Simulation summary

- Ca2Ag5Zn2 in P4/mmm, no. 123, Au(Zn), 1 in every 8 substituted: r2SCAN+SOC near-Fermi-level density of states (DOS, window half-width ≈ 0.4 eV) 0.365 states/eV per atom
- TaZn in P4/nmm, no. 129: GGA-PBEsol calculated energy gap 0.0 eV
- ZrNiGe in P63mc, (11-20) surface, 8.1 Å film: r2SCAN+rVV10 near-Fermi-level density of states (DOS, window half-width ≈ 0.2 eV) 0.521 states/eV per atom
- FeNiGe in P-62m, no. 189: r²SCAN volumetric mass density 8.247 g/cm³, average nearest-neighbor distance 2.379 Å, unit-cell edge length a 6.070 Å, unit-cell edge length c 3.543 Å, avg. distance from Ni to its 4 NNs 2.325 Å